Calculated properties

Crystal  Space group  System  Theory  Remark  Reduction of the lattice thermal conductivity at 300 K [%]  Added thermal resistivity at 300 K [m K/kW]
wurtzite AlN  P63mc  interstitial Mn, charge +1, no free-carrier scattering, 1e20 defects/cm³, averaged over directions  HSE06 (partly with r2SCAN force constants) + T-matrix and Boltzmann transport  the same calculation in r2SCAN missed its lab check on dopants that give free carriers; the defect's scattering is probably a little low  47  2.6
w-indium mononitride  -  nitrogen vacancies, direction-averaged, q = +3, n$_{def}$ = 1e20 cm⁻³, carrier-phonon scattering not included  HSE06 (partly with r2SCAN force constants) + T-matrix and Boltzmann transport  the same calculation in r2SCAN missed its lab check on dopants that give free carriers; the defect's scattering is probably a little low; a lower structure may have been missed; this charge state may not be the stable one  67  15